First-principles data

Q: What does r2SCAN meta-GGA give for BiSb3Si6S18 (space group P3) (remark: doubtful: the cell and its end members may not have kept one structure)?
A: The energy of mixing from Bi2Si3S9 and Sb2Si3S9 in the P63/m structure is 1.019 meV/atom.

Q: What does r2SCAN meta-GGA give for BiSbSi3S9 (space group P63) (remark: doubtful: the cell and its end members may not have kept one structure)?
A: The energy of mixing from Bi2Si3S9 and Sb2Si3S9 in the P63/m structure is 1.464 meV/atom.

Q: What does DFT-LDA give for Bi3SbSi6S18 (space group P3) (remark: doubtful: it includes the strain energy of another functional's geometry)?
A: The energy of mixing from Bi2Si3S9 and Sb2Si3S9 in the P63/m structure is 0.946 meV/atom.